First-principles data

compound  symmetry  functional  result
ScZn<sub>12</sub>  I4/mmm, No. 139  r²SCAN  Bader partial charge averaged over Sc sites 1.52 e; Bader partial charge averaged over Zn sites -0.13 e
Lu5Zr3Ni16As12  P-62m  r²SCAN  average volume per atom 14.8 Å3/atom
Ba<sub>3</sub>CaS<sub>9</sub>U<sub>2</sub>  P-3m1, No. 164  r²SCAN+rVV10 shifted to the HSE06 gap  real part of the refractive index at 589 nm with the electric field perpendicular to c 2.81; n<sub>c</sub>(589 nm) 2.76
Br<sub>6</sub>NpTl  C2/m, No. 12  r²SCAN+rVV10  b-axis electron effective mass 6.8 m0; electron mass parallel to the a-axis 7.3 m0
Sc5Pt4Si6  Immm  r²SCAN  interband imaginary permittivity ε″ at 3 eV 17; interband imaginary permittivity ε″ at 5 eV 9.7
CeLa<sub>3</sub>Rb<sub>3</sub>S<sub>8</sub>  R-3m, No. 166  HSE  calculated band gap E<sub>g</sub> 2.62 eV
Zr2ZnAl2  C2/m  r²SCAN  plasma frequency ω<sub>p</sub> 2.69 eV; root-mean-square Fermi velocity 2.80 ×10⁵ m/s; ρλ 21.3 ×10⁻¹⁶ Ω m²; lowest Drude plasma frequency 2.19 eV; ħω_p (max) 3.21 eV; ρ × λ (best axis) 15.5 ×10⁻¹⁶ Ω m²
CaS<sub>4</sub>Sn<sub>2</sub>  Ama2, No. 40  r²SCAN+rVV10  first-neighbor distance r(Sn–S) 2.39 Å; first-neighbor distance r(Ca–S) 2.84 Å